Calculations on monoclinic FrK₅Br₆ in C2/m, no. 12 with r²SCAN+rVV10 yield an electron band mass of 0.38 m_e.
With r²SCAN+rVV10, we obtain for monoclinic K₃BiPu₂Te₆ in C2/m, no. 12 an electron band mass of 13.00 m_e.
With r²SCAN+U, we obtain for CaV2(PO4)2 in C2/c an electron band mass of 1.40 m_e.
Calculations on tetragonal BaVSi₂O₇ in I4/m, no. 87 with r²SCAN+U yield an electron band mass of 26.00 m_e.
Calculations on orthorhombic CaCu₃O₄ in Cmmm, no. 65 with DFT-r2SCAN yield an electron band mass of 1.20 m_e.
With DFT-r2SCAN, we obtain for Li3GaF6 in Pna21 an electron band mass of 0.76 m_e.
With r²SCAN+U+rVV10, we obtain for tetragonal CdIn₂CrCl₆ in I4/m, no. 87 an electron band mass of 1.20 m_e.
With r²SCAN+rVV10, we obtain for Cs2LiAsS4 in Fddd an electron band mass of 1.10 m_e.